Task: estimate the r²SCAN result for CsIn3Ga2O8 (R-3m, rhombohedral).
Answer: mean atomic volume 13.0 Å^3/atom

Q: What does r²SCAN give for Sm2Ge2O7 (Fd-3m)?
A: The mean atomic volume is 11.6 Å^3/atom.

Q: What does r²SCAN give for LaCo2Al3 (P6/mmm, hexagonal)?
A: The mean atomic volume is 17.1 Å^3/atom.

Task: estimate the r²SCAN result for NiIrSb2 (P-3m1, trigonal).
Answer: mean atomic volume 18.4 Å^3/atom